Within r2SCAN, UGa2Al (P4/mmm) is found to have a calculated band gap of 0.0 eV.